DFT results

DFT-PBEsol predicts that LiAg3 (P63/mmc) has a density of states within about 0.4 eV of the Fermi energy of 0.299 states/eV per atom.
DFT-PBE gives ZrTiSi2Ge2 (P2) a density of states within about 0.4 eV of the Fermi energy of 0.362 states/eV per atom.
DFT (LDA) predicts that a neutral aluminum-on-molybdenum antisite defect in A15 Mo3Al (Pm-3n) (32 atoms per supercell) has a density of states within about 0.4 eV of the Fermi energy of 0.488 states/eV per atom.
GFN1-xTB (tight binding) predicts that Si3CGe2 (P3m1) (with +2.25% equibiaxial strain parallel to (0001) in the ordered crystal's frame) has a density of states within about 0.4 eV of the Fermi energy of 0.124 states/eV per atom.
When Mn0.50Zn0.50 (alloy, β1, CsCl type, Pm-3m) is measured, the ordered moment is 3.4 μB (for Mn, canted, total Mn moment, neutron diffraction). PBE+SOC gives MnZn (Pm-3m) a density of states within about 0.4 eV of the Fermi energy of 0.555 states/eV per atom and a maximum spin magnetic moment on a single atom of 2.776 μB.
DFT-PBE predicts that a neutral vacant boron site (site 3 of 4) in CoNi2B3 (Amm2) (36 atoms per supercell) has a density of states within about 0.4 eV of the Fermi energy of 0.454 states/eV per atom.
DFT-PBEsol predicts that a neutral vacant tin site in zincblende Sn0.5Ge0.5 (32 atoms per supercell) has a density of states within about 0.4 eV of the Fermi energy of 0.297 states/eV per atom.
DFT-r2SCAN gives Li4Mg3Cd (R-3m) a density of states within about 0.4 eV of the Fermi energy of 0.339 states/eV per atom.
DFT-r2SCAN predicts that C substituting for N in NbN (P-3m1) (1 in 18) has a density of states within about 0.4 eV of the Fermi energy of 0.314 states/eV per atom.
DFT-PBE gives CoAu (P4/mmm) a density of states within about 0.4 eV of the Fermi energy of 1.293 states/eV per atom, a DOS spin polarization near EF of -77.66 %, a Hill shear modulus of 52.98 GPa, an E_Hill of 143.0 GPa, a maximum spin magnetic moment on a single atom of 1.807 μB and an enthalpy of mixing ΔH_mix with respect to pure Fm-3m gold and Fm-3m cobalt of 256.0 meV per atom.
DFT-PBE predicts that the (11-20) face of niccolite (nickel arsenide) (7.3-Å-thick slab) has a density of states within about 0.4 eV of the Fermi energy of 0.636 states/eV per atom.
DFT-PBEsol predicts that lithium cuprate (Li2CuO2) (C2/m) (remark: doubtful) has a density of states within about 0.4 eV of the Fermi energy of 0.442 states/eV per atom.